Computed values

* Tl5BiTe4(100) (C2/m), 9.6 Å thick: DFT-PBEsol surface formation energy 0.16 J/m2